According to DFT (PBEsol), Co2PtNiAl2 (P4mm) has a c13 of 181.2 GPa, a c33 of 245.4 GPa, a c44 of 152.1 GPa, a largest single-site spin moment (m_max) of 1.230 μ_B, an isotropic Poisson ratio (VRH) of 0.300 and a polycrystalline longitudinal elastic wave velocity vl of 5.766 km s⁻¹.